## (101)-oriented orthorhombic sodium zinc antimonide surface (space group Pnma, no. 62)
DFT (r2SCAN) results
E_surf: 0.42 J/m²

## (112)-oriented tetragonal VKCl₆ surface (space group I4̄, no. 82)
r²SCAN+rVV10 results
E_surf: 0.15 J/m²

## (110)-oriented tetragonal tungsten(VI) oxytetrachloride surface (space group I4, no. 79)
r²SCAN+rVV10 results
E_surf: 0.12 J/m²

## (100)-oriented cubic IrNb₆Si surface (space group Pm3̄, no. 200)
DFT (r2SCAN) results
E_surf: 2.36 J/m²

## Ga4Al2P4S3 (space group Pmn21), (010) surface
DFT (r2SCAN) results
E_surf: 0.75 J/m²

## (100)-oriented cubic Nb₃ZrN₃ surface (space group Pm3̄m, no. 221)
DFT (PBEsol) results
E_surf: 1.87 J/m²

## WO3 (space group R3c), (01-15) surface
DFT (r2SCAN) results
remark: perhaps lowered by a distortion
E_surf: 0.69 J/m²

## (11̄1)-oriented triclinic ordered Cs₂TeSe₁.₅S₀.₅ surface (space group P1, no. 1)
r²SCAN+rVV10 results
E_surf: 0.28 J/m²